Computed values

O vacancy with added S near the amorphous SiO2/amorphous InGaZnO4 interface (model 2), 0.4 Å deep in a-SiO2, measured from interface 1
functional: HISS
remark: one site in one model; shallow levels aren't counted; includes a wider rearrangement of the stack
stable charge state at the VBM of amorphous InGaZnO4: 3 e
stable charge state with the Fermi level at the conduction band minimum of a-InGaZnO4: 0.00 e